1. TiSi2C3 (I-4m2), (001) biaxial strain, ε∥ = +3%, ε⊥ = 0: PBEsol directional harmonic mean hole mass ⟨1/mh*⟩⁻¹ 0.736 m_e, energy relative to the unstrained structure 26.56 meV per atom, mean in-plane normal stress in the tension-positive convention 12.14 GPa
2. zinc-blende SiC, (110) in-plane biaxial strain of +3%: RPBE directional harmonic mean hole mass ⟨1/mh*⟩⁻¹ 0.487 m_e, energy relative to the unstrained structure 29.87 meV per atom, mean in-plane normal stress in the tension-positive convention 14.33 GPa [experimental value: unstrained SiC (3C, F-43m): hole mass 0.45 m_e]
3. T2-Al2MgC2, (11-20) in-plane biaxial strain of -1.6%: SCAN (remark: doubtful) directional harmonic mean hole mass ⟨1/mh*⟩⁻¹ 0.612 m_e
4. AlScN2 (P-4m2), keeping the GaAlN2 lattice: MS2 directional harmonic mean hole mass ⟨1/mh*⟩⁻¹ 1.716 m_e
5. HgMgS2 (P-4m2), -3% uniaxial strain parallel to [001]: RPBE+SOC directional harmonic mean hole mass ⟨1/mh*⟩⁻¹ 0.409 m_e
6. Cd2SSe (P-4m2), (001) in-plane biaxial strain of -2.4%: PBE directional harmonic mean hole mass ⟨1/mh*⟩⁻¹ 0.202 m_e, energy relative to the unstrained structure 4.938 meV per atom, mean in-plane normal stress in the tension-positive convention -1.155 GPa
7. rock-salt NaCl (Fm-3m): r²SCAN directional harmonic mean hole mass ⟨1/mh*⟩⁻¹ 1.322 m_e
8. wurtzite ZnO, (0001) in-plane biaxial strain of +0.75%: PBEsol directional harmonic mean hole mass ⟨1/mh*⟩⁻¹ 0.406 m_e, energy relative to the unstrained structure 0.531 meV per atom, mean in-plane normal stress in the tension-positive convention 1.605 GPa [experimental value: unstrained ZnO (wurtzite, P63mc): hole mass 0.58 m_e]
9. MgGeN2 (I-42d): GLLB-SC directional harmonic mean hole mass ⟨1/mh*⟩⁻¹ 0.648 m_e
10. AlBaGeH (P3m1), (0001) in-plane biaxial strain of -1%: PBEsol (remark: doubtful) directional harmonic mean hole mass ⟨1/mh*⟩⁻¹ 0.488 m_e
11. ceria (CeO2) (Fm-3m), (001) in-plane biaxial strain of +0.75%: MS2 (remark: doubtful) directional harmonic mean hole mass ⟨1/mh*⟩⁻¹ 1.425 m_e
12. CdZn2SSe2 (I-4m2): PBE directional harmonic mean hole mass ⟨1/mh*⟩⁻¹ 0.237 m_e, Voigt–Reuss–Hill shear modulus 23.21 GPa, E_VRH 61.23 GPa, C11 93.43 GPa, C12 27.56 GPa
13. cristobalite-type BAsO4: PBEsol (remark: doubtful) directional harmonic mean hole mass ⟨1/mh*⟩⁻¹ 2.176 m_e
14. GeSi3 (P3m1), (0001) in-plane biaxial strain of -0.8%: AM05 directional harmonic mean hole mass ⟨1/mh*⟩⁻¹ 0.208 m_e, energy relative to the unstrained structure 1.800 meV per atom, mean in-plane normal stress in the tension-positive convention -1.754 GPa
15. NaNbS2 (P63/mmc), -1% uniaxial strain along [0001]: r²SCAN directional harmonic mean hole mass ⟨1/mh*⟩⁻¹ 0.608 m_e
16. InCl (Fm-3m): WC directional harmonic mean hole mass ⟨1/mh*⟩⁻¹ 0.271 m_e
17. CsCl-type CsBr (Pm-3m): r2SCAN+D3(BJ) (remark: doubtful) directional harmonic mean hole mass ⟨1/mh*⟩⁻¹ 1.176 m_e
18. rock-salt LiF, under an applied pressure of 6 GPa: WC (remark: doubtful) directional harmonic mean hole mass ⟨1/mh*⟩⁻¹ 2.265 m_e
19. rock-salt RbH (Fm-3m): LDA directional harmonic mean hole mass ⟨1/mh*⟩⁻¹ 0.700 m_e, Voigt–Reuss–Hill shear modulus 10.12 GPa, E_VRH 24.74 GPa, C11 35.50 GPa, C12 4.52 GPa, C44 7.56 GPa
20. Zn3MgSe4 (I-42m): PBEsol directional harmonic mean hole mass ⟨1/mh*⟩⁻¹ 0.279 m_e, Voigt–Reuss–Hill shear modulus 23.77 GPa, E_VRH 63.02 GPa, C11 79.91 GPa, C12 50.34 GPa
21. cubic CdTe, (110) biaxial strain, ε∥ = -1.5%, ε⊥ = 0: PBEsol directional harmonic mean hole mass ⟨1/mh*⟩⁻¹ 0.143 m_e, energy relative to the unstrained structure 4.847 meV per atom, mean in-plane normal stress in the tension-positive convention -1.484 GPa [experimental value: unstrained CdTe (F-43m): hole mass 0.72 m_e]
22. zinc-blende GaP, under an applied pressure of 1.5 GPa: MS2 directional harmonic mean hole mass ⟨1/mh*⟩⁻¹ 0.237 m_e [experimental value: GaP (sphalerite, F-43m) at ambient pressure: hole mass 0.67 m_e]
23. InGaP2 (P3m1): PBE directional harmonic mean hole mass ⟨1/mh*⟩⁻¹ 0.157 m_e
24. half-Heusler SnPdZr: PBEsol directional harmonic mean hole mass ⟨1/mh*⟩⁻¹ 0.579 m_e
25. hexagonal Li3P (P63/mmc): PBEsol+SOC directional harmonic mean hole mass ⟨1/mh*⟩⁻¹ 0.749 m_e
26. InAlN2 (R3m), +3% biaxial strain in the (0001) plane, other dimensions held: r2SCAN+rVV10 directional harmonic mean hole mass ⟨1/mh*⟩⁻¹ 0.362 m_e
27. NaNCO (R3m): PBEsol directional harmonic mean hole mass ⟨1/mh*⟩⁻¹ 2.441 m_e
28. Mg2BaSb2 (P-3m1), under an applied pressure of 4.5 GPa: PBEsol directional harmonic mean hole mass ⟨1/mh*⟩⁻¹ 0.230 m_e
29. B1 BaTe, (110) in-plane biaxial strain of -2%: WC directional harmonic mean hole mass ⟨1/mh*⟩⁻¹ 0.360 m_e
30. CdMgSSe (R3m): PBEsol directional harmonic mean hole mass ⟨1/mh*⟩⁻¹ 0.389 m_e, Voigt–Reuss–Hill shear modulus 16.24 GPa, E_VRH 44.29 GPa, C11 82.04 GPa, C12 43.75 GPa
31. rhombohedral GeTe, (0001) in-plane biaxial strain of -0.8%: SCAN directional harmonic mean hole mass ⟨1/mh*⟩⁻¹ 0.117 m_e, energy relative to the unstrained structure 1.252 meV per atom, mean in-plane normal stress in the tension-positive convention -0.851 GPa [experimental value: GeTe (R3m): hole mass 0.3 m_e (2e+20 carriers per cm³, density-of-states)]
32. AlGaN2 (R3m), (0001) in-plane biaxial strain of -0.8%: PBE directional harmonic mean hole mass ⟨1/mh*⟩⁻¹ 0.506 m_e